Calculated properties

Al7BN8 [Cm, #8], palladium substituting for boron (Pd(B)), atomically ordered alloy by r²SCAN → distance from the Pd atom to its nearest neighbour, N (charge -3) 2.29 Å, displacement of the Pd atom from the lattice site (charge -3) 0.29 Å
ScAl7N8 [Cm, #8], palladium substituting for scandium (Pd(Sc)), atomically ordered alloy by HSE06 → distance from the Pd atom to its nearest neighbour, N (charge +2) 1.95 Å, displacement of the Pd atom from the lattice site (charge +2) 0.08 Å, distance from the Pd atom to its nearest neighbour, N (charge +1) 1.99 Å, displacement of the Pd atom from the lattice site (charge +1) 0.03 Å, distance from the Pd atom to its nearest neighbour, N (charge 0) 2.06 Å, displacement of the Pd atom from the lattice site (charge 0) 0.06 Å